Computed values

crystal	symmetry	functional	result
YCr2Ga2	I4/mmm	r2SCAN	ρ_calc 5.976 g/cm3; mean distance to the closest neighbouring atom 2.650 angstrom; unit cell dimension a 3.955 angstrom; lattice parameter c 11.81 angstrom; ⟨dNN⟩ (Ga site, 5-fold coordination) 2.588 angstrom
CaAs2O4	I4/mmm	r2SCAN	ρ_calc 4.651 g/cm3; mean distance to the closest neighbouring atom 1.975 angstrom; unit cell dimension a 3.108 angstrom; lattice parameter c 18.77 angstrom; ⟨dNN⟩ (As site, 6-fold coordination) 2.273 angstrom